Within r²SCAN+rVV10, an Re atom at an interstitial site inside a suspended 2H-MoS₂ monolayer is found to have a favoured charge state q for EF in the middle of the gap of 0.00 e.

Within r²SCAN+rVV10 with HSE06 band edges, In-site Ce in ZB indium monophosphide (remark: not checked against measurements) is found to have a ZPL energy for electron capture by the +1 charge state of 1.16 eV.

Within r²SCAN+rVV10, a Cl atom (bonded to Zr, and to Al of the surface; one of 2 alike) of intact adsorbed ZrCl4 on clean amorphous Al₂O₃ surface (coverage 0.90 per nm²) (remark: one small patch, and a learned potential made the glass; at best metastable, as a reacted form is lower) is found to have a chlorine–zirconium bond length of 2.60 Å, an adsorbate–surface Cl–Al bond length of 2.33 Å and a height z (z = 0 at the top heavy atom of the adsorbate-free surface) of 1.3 Å.

Within HSE06 hybrid DFT, a defect pair of Ga-site Ca and Ga-site Cd in wurtzite gallium mononitride in P6₃mc (in its lowest form at each charge) (remark: not checked against measurements) is found to have a lowest eigenvalue of the elastic dipole tensor in charge state -1, with the Fermi level at the VBM (positive for lattice expansion) of 20.5 eV, an intermediate principal value of the elastic dipole tensor (positive = expansive) for charge state -1, Fermi level at the VBM of 25.9 eV and a largest elastic dipole eigenvalue at charge -1, Fermi energy at the valence-band maximum (positive if the lattice expands) of 26.2 eV.

diffusion of the pair of substitutional Ti and a vacancy on Ni sites along the Σ5 (310)[001] symmetric tilt grain boundary in CsCl-type NiAl was studied in r2SCAN meta-GGA (remark: not checked against measurements; a lower path may exist), where its migration barrier along [001] equals 1.95 eV.

Within DD-PBE0, H at an interstitial site in amorphous In-Sn-Zn oxide (In:Sn:Zn = 1:1:1 at. ratio) (150-atom sample no. 6) (remark: a learned potential made the glass; not checked against measurements) is found to have an E_CBM − ε(+1/-1) for the lowest-energy site at each q (hydride only at q = -1) of -1.04 eV and a thermodynamic (+1/-1) level measured downwards from the conduction band minimum, with the site optimized separately for each charge state of -0.55 eV.

Within RPBE//rev-vdW-DF2, the splitting of an adsorbed N₂ molecule into 2 N adatoms on Pt(111) (remark: the reactant is unbound in this method, so this means little) is found to have a reaction barrier measured from the adsorbed reactant of 3.49 eV.

O₂(ads) → 2 O(ads) on acac-covered Ir(111) (3.1 ligands nm⁻²) (1.61 nm² cell, acac: acetylacetonate) was studied in harmonic transition-state theory on r²SCAN+rVV10//rev-vdW-DF2 (remark: the same calculation in rev-vdW-DF2 missed its lab check on clean surfaces' barriers; the layer rearranges into a lower form than its reference; the layer has a lower arrangement that the search missed; counts from the reactant's rearranged layer; the search may have missed a lower arrangement of the layer), where its common logarithm of the rate constant of the back reaction in s⁻¹ per site, at 300 °C and unit coverages equals -9.2.

the reaction Cu(P(CH3)3)(Cp)* → Cu(P(CH3)3)* + (Cp)* on Al-terminated θ-CuAl2(001) precovered with 2.7 CH3CH(CH2)CH3 per nm² (1.83 nm² cell) was studied in harmonic transition-state theory on optB88-vdW//rev-vdW-DF2 (remark: the same calculation in rev-vdW-DF2 missed its lab check on clean surfaces' barriers; the surface itself rearranges; a bond is so stretched that an adsorbate may be little more than its pieces; the layer rearranges into a higher form than its reference, and a lower one may exist; the saddle has no imaginary mode on a rigid slab; the search may have missed a lower arrangement of the layer; may be too fast, as any rise to the separated fragments isn't counted), where its log10(k1/s⁻¹), forward step, T = 200 °C equals 11.1, its log10(k1/s⁻¹), forward step, T = 300 °C equals 11.3 and its log10(k1/s⁻¹), forward step, T = 400 °C equals 11.5.

BAs (F-43m) with O on 1.56% of the As sites (5.7×10²⁰ cm⁻³) (periodic array of neutral dopants, at the undoped r2SCAN lattice, site symmetry mm2, no spin-orbit coupling) was studied in TASK on r²SCAN geometries (remark: not checked against measurements; another form is close in energy, and other methods may prefer it; one dopant per cell can't show mixed charge states), where its no. of free carriers per dopant (host conduction or valence band) equals 0.00.

An O atom (of a hydroxyl; neighbours Ga at 2.03 Å (which has 5 O), In at 2.08 Å (4 O); H at 0.981 Å; 0.98 Å from the defect) at interstitial H (charge +1; as a hydroxyl; nearest metals Ga at 2.4 Å, In at 2.7 Å, Ga at 2.8 Å, Zn at 2.9 Å and In at 3.5 Å) in low-density amorphous InGaZnO₄ (5.53 g/cm³) (1 eV broadening, energy scale calibrated to ZnO's measured peak) was studied in LAK with a full core hole on r²SCAN geometries (remark: such values missed their lab check; a learned potential made the glass), where its O K-edge XANES onset energy at σ = 0.25 Mb equals 532.28 eV, its absorption-weighted mean photon energy ⟨E⟩ at the O K edge from 528 to 548 eV equals 539.19 eV, its oxygen K-edge absorption peak energy (1st of 3 peaks) equals 532.6 eV, its energy of the 2nd of 3 maxima in the oxygen K-edge X-ray absorption spectrum equals 536.5 eV and its O K-edge absorption peak energy (3rd of 3 peaks) equals 546.2 eV.

Within HSE06 hybrid DFT, oxygen vacancy in amorphous In–Nb–O (In:Nb = 5:1) (mean over sites) (remark: a learned potential made the glass; not checked against measurements; the RPA puts such levels lower in energy; single trapped electrons weren't searched, and may be lower in hybrids; at some sites another trap is over 1 eV lower) is found to have a thermodynamic +2/0 transition level measured down from the CBM, both charges on a single site of -0.15 eV.

The etch step (*Ge)GeHCl2 + HCl(g) → *GeH + GeHCl3(g) (HCl breaking the last Ge-Ge back bond) on hydrogen-terminated germanium (111) with one Ge-H bond per top-layer atom (1.25 nm² cell) was studied in RPBE//r²SCAN+rVV10 (remark: not checked against measurements), where its adsorption energy E_ads before reaction (negative = exothermic) equals 0.03 eV, its energy of reaction for infinitely separated reactants and products equals -0.26 eV, its adsorbed product complex energy with respect to the isolated reactants equals -0.09 eV and its desorption energy E_des of the volatile product equals -0.17 eV.

Within r²SCAN-D4/SMD//B3LYP-D4, aqueous H₂O₂ oxidation, with NH₃ participating, of the Ge–Si bond in a cluster mimicking SiGe (Ge(SiH₃)₂(OH)-SiH₃) (3 further explicit waters, etchant at 1 mol/L, its parts already together, multistep oxidation) (remark: this method missed its lab check; ωB97M-V's barriers for Ge and SiGe are far above those from measured etch rates) is found to have a largest free energy barrier at 25 °C measured from the reactants or any preceding minimum of 37.7 kJ mol⁻¹ and a log10 of the per-bond transition state theory rate in s⁻¹ at 25 °C with 1 M preformed etchant complex of 6.2.

Within r²SCAN molecular dynamics, a recoiling Si atom in Si2N2O (sinoite structure, axes c < b < a, bonded to 3 N and 1 O, 200-atom cell at 0 K, kicked about 3° off [-100], 15° from pointing at a bonded neighbour, on a line that passes 0.2 Å from the Si atom 3.1 Å ahead) (remark: not checked against measurements) is found to have an E_stored (relaxed defects, E_PKA = 27.1 eV) of 8.58 eV and an E_stored (relaxed defects, E_PKA = 29.7 eV) of 7.48 eV.

The etch step (*N)2(*NH)Si(OCH3) + HF(g) + H2O(g) → (*N)2SiF(OCH3)···*NH2 + H2O(g) (HF adding across the Si-N back bond (to *NH), with H2O as the proton's relay) on (0001) surface of β-Si₃N₄ terminated by NH₂ (6.0 nm⁻²) and NH (6.0 nm⁻²) (1.50 nm² cell) was studied in RPBE//r²SCAN+rVV10 (remark: not checked against measurements), where its ΔE_ads of the co-adsorbed reactant pair (negative if favorable) equals -0.65 eV.

The band of the symmetric Si-C stretch of CH3 bonded to Si (mixed with the symmetric Si-O stretch of O bonded to two Si; the lower in wavenumber of 2 such; one mode per cell) at the reacting site after the step O-H* + SiMe3(NMe2) → O-SiMe3* + HNMe2 on Si₀.₅Ge₀.₅(100) bearing OH at the Si end and H at the Ge end of each dimer, zigzagging along the dimer row (1.2 nm² cell) was studied in DFT (PBEsol) (remark: one random arrangement of the alloy; the product may have lower forms), where its harmonic frequency equals 556 cm⁻¹.

Hf on Si's site near the interface of monoclinic HfO2(001) on amorphous SiO2 (1.6 Å into the amorphous SiO2 from interface 2, at a site bonded to 4 O, Fermi level at the VBM of monoclinic HfO2, against hcp Hf and Si) was studied in HISS (remark: one site in one model; includes a wider rearrangement of the stack; not converged with the cell's size; a hybrid's energy for a metal is a doubtful reference; not checked against measurements), where its defect formation energy in charge state -2 equals 12.96 eV.

interstitial Ni in amorphous WO₃ (charge +3, Fermi level at mid-gap, mean over cells' lowest sites) was studied in DD-PBE0 on r²SCAN geometries (remark: not checked against measurements; a learned potential made the glass; charge or spin leaves the guest in some cells; the glass settled further in some cells; this method may prefer other sites), where its solution energy relative to a free nickel atom equals -6.41 eV.

Within r²SCAN on HSE06 geometries, Cu on Zn's site next to Mg on Zn's site in wurtzite ZnO in P63mc (charge 0, spin 1/2, about C1 symmetry, nucleus: O with 4 Zn at 1.97 to 1.98 Å, 4.94 Å from the atom with the most spin) is found to have an oxygen-17 quadrupole coupling constant (QCC) of -0.32 MHz and a net spin within the atom's Voronoi cell of 0.006 electrons.

the gas-phase protolysis Ni(tmeda)Cl2 + (CH3)2NNH2 → Ni(CH3N(CH3)NH)(tmeda)Cl + HCl (tmeda: tetramethylethylenediamine) was studied in r²SCAN-D4//ωB97X-D3(BJ) (remark: the same calculation in ωB97M-V missed its lab check on transition metals' reaction enthalpies; a ground state's spin is unsure), where its ΔH_rxn at 298 K equals 119.4 kJ mol⁻¹.

Within r2SCAN meta-GGA, Snᵢ migration in AlTi₂C in P6₃/mmc (remark: not checked against measurements) is found to have an Em in the (001) plane of 1.13 eV, an upper bound on the barrier to 3D long-range migration, Em of 9.90 eV and a formation energy of the highest transition state for Sn migration, referenced to bulk Sn of 1.36 eV.

the gas-phase reaction Rh(hfac)(CO)₂ + N₂H₄ → Rh(NH₂NH)(CO)₂ + Hhfac (Hhfac: hexafluoroacetylacetone (enol), hfac: hexafluoroacetylacetonate) was studied in PBE0-D3(BJ)//ωB97X-D3(BJ) (remark: the same calculation in ωB97M-V missed its lab check on transition metals' reaction enthalpies), where its ΔH_rxn at 298 K equals 68.4 kJ mol⁻¹.

Within r²SCAN+rVV10//rev-vdW-DF2, the reaction SiH3Cl* → SiH3* + Cl* on Si-terminated PtSi(011) (axes b < a < c) precovered with 6.3 Cl per nm² (1.58 nm² cell) (remark: the same calculation in rev-vdW-DF2 missed its lab check on clean surfaces' barriers; the layer rearranges into a higher form than its reference, and a lower one may exist; the surface itself rearranges) is found to have a reverse Ea relative to isolated adsorbed products of 1.38 eV.